Formula & System & Functional & Remark & Result \\
\hline
SnSSe (Se-Sn-S upward) on ZrSe2, AbC BaC stacked heterobilayer & sites lettered from the bottom, anions in capitals, strained to a common lattice & rev-vdW-DF2 & not checked against measurements & potential step (top vacuum minus bottom vacuum) -385.7 mV; interlayer shear phonon frequency with the layers treated as rigid 11.9 cm⁻¹; wavenumber of the rigid-layer breathing mode 30.5 cm⁻¹ \\
a bilayer of ZrSSe (Se-Zr-S from the bottom) on PtSe2 midway between AbC AcB and AbC BaC stacking & sites lettered from the bottom, anions in capitals, strained to a common lattice & optB86b-vdW & not checked against measurements & potential step (top vacuum minus bottom vacuum) 13.2 mV \\
bilayer of PtSSe (Se-Pt-S from the bottom) on H-MoTe2 in AbA AcB stacking & sites lettered from the bottom, anions in capitals, strained to a common lattice & HSE06-D3(BJ) on r²SCAN+rVV10 geometries & not checked against measurements & potential step (top vacuum minus bottom vacuum) -811.9 mV \\
HfSSe (S-Hf-Se upward) on HfS2, AbC AcB stacked heterobilayer & sites lettered from the bottom, anions in capitals, strained to a common lattice & rev-vdW-DF2 & not checked against measurements & potential step (top vacuum minus bottom vacuum) 36.4 mV; interlayer shear phonon frequency with the layers treated as rigid 12.7 cm⁻¹; wavenumber of the rigid-layer breathing mode 30.2 cm⁻¹ \\
PtSSe (Se-Pt-S upward) on ZrS2, AbC AcB stacked heterobilayer & sites lettered from the bottom, anions in capitals, strained to a common lattice & HSE06-D3(BJ) on r²SCAN+rVV10 geometries & not checked against measurements & potential step (top vacuum minus bottom vacuum) -762.7 mV \\
bilayer of GaSe-type Ga2SSe (S-Ga-Ga-Se from the bottom) on H-MoTe2 in AbA BccB stacking & sites lettered from the bottom, anions in capitals, strained to a common lattice & rev-vdW-DF2 & not checked against measurements & potential step (top vacuum minus bottom vacuum) 214.8 mV; interlayer shear phonon frequency with the layers treated as rigid 16.1 cm⁻¹; wavenumber of the rigid-layer breathing mode 26.0 cm⁻¹ \\
a bilayer of ZrSSe (S-Zr-Se from the bottom) on GaSe in AbbA CbA stacking & sites lettered from the bottom, anions in capitals, strained to a common lattice & rev-vdW-DF2 & not checked against measurements & potential step (top vacuum minus bottom vacuum) -95.2 mV; interlayer shear phonon frequency with the layers treated as rigid 16.1 cm⁻¹; wavenumber of the rigid-layer breathing mode 30.4 cm⁻¹ \\
bilayer of H-MoSeTe (Se-Mo-Te from the bottom) midway between AbA BaB and AbA CbC stacking & sites lettered from the bottom, anions in capitals & optB86b-vdW & not checked against measurements & potential step (top vacuum minus bottom vacuum) 1273.2 mV \\
PtSSe (Se-Pt-S upward) on PtS2, AbC BaC stacked heterobilayer & sites lettered from the bottom, anions in capitals, strained to a common lattice & optB86b-vdW & not checked against measurements & potential step (top vacuum minus bottom vacuum) -600.5 mV; interlayer shear phonon frequency with the layers treated as rigid 17.7 cm⁻¹; wavenumber of the rigid-layer breathing mode 28.1 cm⁻¹ \\
bilayer of α-In2Se3-type Al2Te3 (fourfold side down) in AbBcA BaAcB stacking & sites lettered from the bottom, anions in capitals & r²SCAN+rVV10 & not checked against measurements; rough, as the gap is nearly or fully closed & potential step (top vacuum minus bottom vacuum) -2536.5 mV; electron transfer from the bottom layer to the top layer -6.90 ×10¹² cm⁻² \\
bilayer of BiTeI (Te-Bi-I from the bottom) midway between AbC AcB and AbC BaC stacking & sites lettered from the bottom, anions in capitals & optB86b-vdW & not checked against measurements & potential step (top vacuum minus bottom vacuum) -768.7 mV \\